DFT results

At the transition-state theory on HSE06-D3(BJ)//r²SCAN+rVV10 level, bis(ethylcyclopentadienyl)ruthenium adsorbed on a full inhibitor layer of HCOOH (bound by HCOOH + OH* → CHO2* + H2O; 4.1 per nm²) on a-SiO2 with an OH site density of 4.1 sites/nm² (in-plane cell area 1.45 nm²) (remark: not checked against measurements; one patch of a glass that a learned potential made; the slab has a lower form; with estimated vibrations) shows a Arrhenius activation energy of molecular desorption (250 °C) of 0.77 eV, a log10 of the rate constant of molecular desorption in s⁻¹ (150 °C) of 9.0, a log10 of the rate constant of molecular desorption in s⁻¹ (250 °C) of 10.8 and a log10 of the rate constant of molecular desorption in s⁻¹ (350 °C) of 12.0. At the scalar-relativistic r²SCAN level, the isolated neutral Ni–Tl diatomic system (in the lowest electronic state located) shows a highest occupied orbital energy (1.4 Å apart) of -3.60 eV, a highest occupied orbital energy (1.5 Å apart) of -3.83 eV, a highest occupied orbital energy (1.6 Å apart) of -4.02 eV, a highest occupied orbital energy (1.8 Å apart) of -3.99 eV, a highest occupied orbital energy (2 Å apart) of -4.36 eV and a highest occupied orbital energy (2.2 Å apart) of -4.47 eV. At the rev-vdW-DF2 level, Si-terminated MnP-type RhSi(011) with Sn substituted for one Rh atom 3.3 Å below the surface (unit cell with b < a < c) (remark: a whole plane shifted sideways, so it may depend on the slab's size) shows a height of Sn above the clean surface's top atoms of -3.11 Å, a displacement of Sn from the lattice site of 0.23 Å, a distance from Sn to the nearest Si of 2.66 Å, a distance from Sn to the nearest Rh of 2.74 Å, a Bader charge of Sn of 0.49 e and a largest displacement of a host atom of 0.54 Å. At the LAK on r²SCAN geometries level, a Zn atom (bonded to 4 O; 2.86 Å from the defect) at an O vacancy (charge +2; the missing O was bonded to 1 Ga and 2 Zn; nearest metals Ga at 1.9 Å, Zn at 2.9 Å, Ga at 2.9 Å, Zn at 3.0 Å and Zn at 3.1 Å) in amorphous gallium-zinc oxide (2:1 Ga:Zn) (remark: such values missed their lab check; a learned potential made the glass) shows a quadrupole coupling C_Q of ⁶⁷Zn of -28.1 MHz. According to DFT (r2SCAN), the IDB*-type inversion domain boundary on the (10-10) plane of InN (space group P63mc) (remark: not checked against measurements) has a fault energy of 209 mJ/m². According to optB88-vdW//rev-vdW-DF2, the elementary step NH3* + I* ⟶ NH2* + HI* on Ni-terminated δ-phase Ni2Si(100) (axes b < a < c) (remark: the same calculation in rev-vdW-DF2 missed its lab check) has an activation barrier from the separately adsorbed reactants of 1.95 eV. According to a collision-limit estimate on ωB97M(2)//PBE0-D3(BJ), the gas-phase reaction AlH3 → AlH2 + H (remark: not checked against measurements) has a log10 of an upper bound on the high-pressure rate constant in s⁻¹ (200 °C) of -22.3, a log10 of an upper bound on the high-pressure rate constant in s⁻¹ (300 °C) of -15.5 and a log10 of an upper bound on the high-pressure rate constant in s⁻¹ (400 °C) of -10.7. According to LAK with a full core hole on r²SCAN geometries, an O atom (neighbours Ga at 1.87 Å (which has 4 O), Zn at 1.96 Å (4 O), Zn at 1.99 Å (4 O), Zn at 2.12 Å (4 O); 3.94 Å from the defect) at an O vacancy (charge +2; the missing O was bonded to 2 In and 2 Zn; nearest metals In at 2.0 Å, Zn at 2.4 Å, In at 2.5 Å, Zn at 3.2 Å and Zn at 3.3 Å) in non-crystalline In–Ga–Zn oxide with [In]:[Ga]:[Zn] = 1:1:2 (remark: such values missed their lab check; a learned potential made the glass; includes a lasting rearrangement of the glass) has a shift of the onset of the O K-edge absorption (relative to the same atom without the defect) of 0.27 eV and a shift of the centroid of the O K-edge absorption (relative to the same atom without the defect) of -0.21 eV. According to r²SCAN+rVV10, a free-standing (111) slab of nonpolar orthorhombic (Pbcn) Hf0.5Zr0.5O2 with 5 cation layers (indexed with a = 4.9 Å, b = 5.7 Å, c = 5.2 Å, alternating Hf/Zr planes, +1.5% in-plane biaxial strain, unpassivated) (remark: not checked against measurements) has a mean bond length in cation layer 1 (counted from the face with the higher vacuum level) of 2.054 Å, a mean bond length in cation layer 2 (counted from the face with the higher vacuum level) of 2.096 Å, a mean bond length in cation layer 3 (counted from the face with the higher vacuum level) of 2.095 Å, a mean bond length in cation layer 4 (counted from the face with the higher vacuum level) of 2.096 Å and a mean bond length in cation layer 5 (counted from the face with the higher vacuum level) of 2.057 Å. At the r²SCAN+rVV10 level, Ta(NtBu)(NEt2)3 adsorbed on bare C54-TiSi2(001) (non-dissociative adsorption, θ = 0.64 nm⁻²) (remark: partly dissociated, with a bond stretched by over 18%; the thin slab distorts; the surface is metastable, as it has a lower form; at best metastable, as a reacted form is lower in r2SCAN+rVV10; a bond of the surface opens) shows a deformation energy of the surface of 0.94 eV, a deformation energy of the adsorbate of 4.40 eV, an interaction energy of the deformed adsorbate and surface of -7.87 eV and a nonlocal dispersion term of the adsorption energy of -1.48 eV. At the RPBE on rescaled rev-vdW-DF2 geometries level, B in place of one Sc atom in the top plane of the Sc-terminated ScSi(010) surface (axes c < a < b, B relaxes off the site) (remark: the same calculation in rev-vdW-DF2 missed its lab check on pure metals) shows a substitution energy (B taken from gaseous BH3 minus 3/2 H2, Sc returned to solid Sc) of 2.43 eV. According to DFT (r2SCAN), solute S at the Mo(110)/bcc-Ta(110) CSL heterointerface (areal solute density 1/0.63 nm⁻², commensurate 9:8 surface cells, θ = 19.5°, ε(Ta) = 1.1%, 1.1%) (remark: not checked against measurements; an idealized interface, with no sites tried inside the Ta; an atom of the conductor has entered the other material) has a free-surface segregation energy from a substitutional site in bulk Mo (negative if bound) (solute on the Mo fracture surface) of -5.72 eV. At the DFT (r2SCAN) level, an O atom (bonded to 2 In, 1 Ga and 1 Zn at 1.82 to 2.34 Å) in amorphous In-Ga-Zn oxide (In:Ga:Zn = 3:2:1) (defect-free, quenched sample 1) (remark: such values missed their lab check; a learned potential made the glass) shows a quadrupole coupling C_Q of ¹⁷O of -3.07 MHz and a field-gradient asymmetry η of 0.36. According to PBE0-D3(BJ)//ωB97X-D3(BJ), the pre-reaction complex of the gas-phase insertion CuCl + SiH2 → Cu(SiH2Cl) (total electron spin 0) (remark: not checked against measurements) has an enthalpy at 298 K relative to the separated reactants of -197.7 kJ/mol. According to optB88-vdW//rev-vdW-DF2, the reaction SiCl2F* → SiCl2* + F* on Si-terminated CoSi2(111) (remark: the same calculation in rev-vdW-DF2 missed its lab check) has an activation barrier from the adsorbed reactant of 0.62 eV. According to r²SCAN with half a core hole, a hydroxyl's O at interstitial H (charge +1) in non-crystalline In–Ga–Zn oxide with [In]:[Ga]:[Zn] = 2:1:1 (remark: such values missed their lab check; a learned potential made the glass; some sites aren't minima in HSE06; some sites include a lasting rearrangement of the glass) has a centroid of the O K-edge absorption (over 528 to 548 eV, with 1 eV broadening, calibrated to ZnO's measured peak, highest of 16 sites) of 540.95 eV, a scatter (1σ) of the centroid of the O K-edge absorption (over 16 sites) of 0.37 eV, a shift of the onset of the O K-edge absorption (relative to the same atom without the defect, mean over 16 sites) of 2.06 eV, a shift of the onset of the O K-edge absorption (relative to the same atom without the defect, lowest of 16 sites) of 1.53 eV, a shift of the onset of the O K-edge absorption (relative to the same atom without the defect, highest of 16 sites) of 2.71 eV and a scatter (1σ) of the shift of the onset of the O K-edge absorption (over 16 sites) of 0.35 eV. According to HSE06 on r²SCAN+rVV10 geometries, zinc blende AlN with Ca on 18.8% of the cation sites and compensating vacancies on 6.25% of the N sites (stress-free, one quasi-random Al39Ca9N45 cell) (remark: not checked against measurements) has a highest filled level relative to the wurtzite phase's (aligned at the anions) of 0.00 eV and a lowest empty level relative to the wurtzite phase's (aligned at the anions) of 0.50 eV. At the optB88-vdW//rev-vdW-DF2 level, SiClN(C(CH3)(NCH(CH3)2))(CH(CH3)2)* → iPr-amd* + SiCl* on the Ni/Si-terminated NiSi(111) surface (iPr-amd: N,N'-diisopropylacetamidinate) (remark: not checked against measurements; the surface itself rearranges) shows a reaction energy (each species adsorbed separately) of -0.68 eV. At the DD-r²SCAN level, Tc on In's site in bixbyite In2O3 (space group Ia-3) (in its lowest form at each charge) (remark: the supercell may bias an open shell's anisotropy; not checked against measurements) shows a slope of the formation energy with tensile biaxial strain in the (001) plane (charge +2, Fermi level at the valence band top, minimum over orientations) of 34 meV/%, a slope of the formation energy with tensile biaxial strain in the (001) plane (charge +2, Fermi level at the valence band top, maximum over orientations) of 50 meV/%, a slope of the formation energy with tensile strain under uniaxial stress along [110] (charge +2, Fermi level at the valence band top, minimum over orientations) of 10 meV/% and a slope of the formation energy with tensile strain under uniaxial stress along [110] (charge +2, Fermi level at the valence band top, maximum over orientations) of 17 meV/%. At the rev-vdW-DF2 level, the band of the bend of OH bonded to two Al (the 4th highest in wavenumber of 4 such; one mode per cell) at the reacting site after the step O-H* + O-HfCl3* → (O)2HfCl2* + HCl (earlier: HfCl4 binds at O-H and loses Cl as HCl) on hydroxylated α-Al2O3(0001) with a bridging OH density of 15.3 nm⁻² (1.4 nm² per periodic cell) (remark: not checked against measurements; the product may have lower forms; less sure, as it couples to atoms that were held) shows an infrared intensity (per cell, field normal to the surface) of 2.9 km/mol. According to harmonic transition-state theory on RPBE//rev-vdW-DF2, *CH3CH2OH → *CH3CHOH + *H on Mo(110) predosed with fluorine to 10.7 atoms nm⁻² (slab cell with a surface area of 1.12 nm²) (remark: the layer has a lower arrangement that the search missed; the barrier may be too high, as the path starts above the reactants' lowest state; the layer rearranges into a higher form than its reference, and a lower one may exist) has a log10 of the forward rate constant in s⁻¹ (200 °C) of -2.5, a log10 of the forward rate constant in s⁻¹ (300 °C) of 0.2 and a log10 of the forward rate constant in s⁻¹ (400 °C) of 2.1. According to binary-encounter-Bethe (BEB) theory on Hartree-Fock orbitals with an ωB97M-V threshold, gaseous tBuCOOH (name: pivalic acid) has a peak total electron-impact ionization cross section of 14.5 Å². According to transition-state theory on ωB97M-V//r²SCAN+rVV10, acetic acid adsorbed on β-phase Si3N4(0001) covered by 6.0 OH and 6.0 NH per nm² (in-plane cell area 1.50 nm²) (remark: not checked against measurements; the slab has a lower form) has a Arrhenius activation energy of molecular desorption (250 °C) of 0.71 eV, a log10 of the rate constant of molecular desorption in s⁻¹ (150 °C) of 8.2, a log10 of the rate constant of molecular desorption in s⁻¹ (250 °C) of 9.8, a log10 of the rate constant of molecular desorption in s⁻¹ (350 °C) of 10.9 and a log10 of the rate constant of molecular desorption in s⁻¹ (450 °C) of 11.7. At the HSE06 + Boltzmann transport with a constant mean free path level, cubic Laves phase Be2Ta (r²SCAN geometry) (remark: the same calculation in r2SCAN missed its lab check; the mean Hall coefficient's sign depends on the scattering that is assumed) shows an ordinary weak-field Hall coefficient at 295 K (negative if electron-like) of -1.13 ×10⁻¹⁰ m³/C. At the ωB97M-V//ωB97X-D3(BJ) level, the gas-phase dissociative ionization e⁻ + MgCl(SH) → MgCl + SH⁺ + 2 e⁻ (remark: not checked against measurements) shows a thermochemical threshold energy at 0 K of 13.98 eV. At the r²SCAN+rVV10 level, AlN(0001), with NH2 on three in four of the top Al atoms and NH3 on the rest, after replacing 9.0 NH2 per nm² by Cl (1.00 nm² cell) (remark: the polar slab has an unscreened field) shows a shift of the vacuum level from the unmodified surface (against the potential deep in the slab) of 2.19 eV. According to B2GP-PLYP-D3(BJ)//ωB97X-D3(BJ), the CS⁺ + S + 2e⁻ channel in electron ionization of gaseous CS2 (remark: not checked against measurements; spin-contaminated) has a thermochemical threshold energy at 0 K of 16.11 eV. According to r²SCAN-D4//ωB97X-D3(BJ), the reactant complex of the gas-phase reaction Ru(dmpd)2 + Si(OH)4 → Ru(OSi(OH)3)(dmpd) + Hdmpd (singlet; second reactant: a molecular model of a silanol, in a model with no Si-H; surface modeled: silica; Hdmpd: 2,4-dimethyl-1,3-pentadiene, dmpd: 2,4-dimethylpentadienyl) (remark: not checked against measurements) has an enthalpy at 298 K relative to the separated reactants of -33.4 kJ/mol. At the DFT (r2SCAN) level, Mn substituting for W in WN (space group Pm-3m) (remark: not checked against measurements) shows a solution energy (against bulk Mn and bulk W) of 0.92 eV. According to DFT (PBEsol), wurtzite GaN with Lu on 41.7% of the cation sites (stress-free, one quasi-random Ga28Lu20N48 cell) (remark: the same calculation in r2SCAN+rVV10 missed its lab check) has an optical permittivity perpendicular to c of 6.41 and an optical permittivity along c of 6.60. According to PBEsol (partly with r²SCAN force constants) + T-matrix and Boltzmann transport, Zn substituting for C in 4H-SiC (space group P63mc) (polytype 4H, C h-site, defect charge +1, spin 2S = 3, no carrier-phonon scattering, N_def = 1×10²⁰ cm⁻³) (remark: the same calculation in r2SCAN missed its lab check on dopants that give free carriers; the defect's scattering is probably a little low; leaves out scattering by the defect's spin or reorientation; from a small supercell, whose images affect the defect strongly) has a mean phonon-defect scattering rate (2 THz) of 1.1 ns⁻¹, a mean phonon-defect scattering rate (3 THz) of 20 ns⁻¹, a mean phonon-defect scattering rate (4 THz) of 540 ns⁻¹, a mean phonon-defect scattering rate (6 THz) of 55 ns⁻¹, a mean phonon-defect scattering rate (8 THz) of 120 ns⁻¹ and a mean phonon-defect scattering rate (12 THz) of 130 ns⁻¹. At the HSE06 on r²SCAN geometries level, an O atom (neighbours Ga at 1.88 Å (which has 4 O), Zn at 1.95 Å (4 O), Zn at 2.07 Å (4 O), Zn at 2.26 Å (5 O); H at 2.26 Å; 2.26 Å from the defect) at interstitial H (charge 0; as H on metal; nearest metals Zn at 1.8 Å, Ga at 2.6 Å, Ga at 2.7 Å, Ga at 2.9 Å and Zn at 3.1 Å) in amorphous In-Ga-Zn oxide (In:Ga:Zn = 2:3:1) (remark: a learned potential made the glass; this form is never the stable one in HSE06) shows an isotropic ¹⁷O hyperfine coupling of -52.0 MHz, a principal ¹⁷O hyperfine value (smallest in size) of -29.0 MHz, a principal ¹⁷O hyperfine value (middle in size) of -29.0 MHz and a principal ¹⁷O hyperfine value (largest in size) of -98.0 MHz.